{"compound": "Ga7P3As4", "space_group": "R3m", "method": "PET-MAD-S 1.6 (machine-learned potential)", "elastic constant C44 [GPa]": 38.93, "Poisson's ratio (Hill average)": 0.239, "Vickers hardness (empirical estimate) [GPa]": 6.612}